DFT results

When the ligand transfer F* + SiBr(CH3)3 → Br* + SiF(CH3)3, which hands Br to a top La atom (originally bonded to 9 F) on LaF3 surface with (0001) orientation (1.33 nm² cell) is calculated with r2SCAN+rVV10, the Bader charge of the reacting F at the TS is -0.87 e, the Bader charge of the reacting Si at the TS is 2.90 e and the Bader charge of the reacting Br at the TS is -0.66 e.